Computed values

Compound & Case & Functional & Remark & Principal ²⁷Al hyperfine coupling of smallest magnitude [MHz] & Intermediate-magnitude principal value of the ²⁷Al hyperfine tensor [MHz] & Largest-magnitude principal component of A(²⁷Al) [MHz] \\
\hline
AlN & zinc on the aluminum site neighboring carbon on the nitrogen site, charge -1, spin 1/2, about C3v symmetry, nucleus: Al with 4 N at 1.89 to 1.93 Å, 2.86 Å from the atom with the most spin & HSE06 & the isotropic part lacks core polarization & -1.15 & -2.56 & -2.56 \\
alpha-Al2O3 & interstitial nickel, charge +1, spin 1/2, about Ci symmetry, nucleus: Al with 6 O at 1.84 to 2.01 Å and 1 Ni at 2.18 Å, 2.18 Å from the atom with the most spin, mean of 2 alike & HSE06 & the isotropic part lacks core polarization & -13.9 & -16.5 & -16.7 \\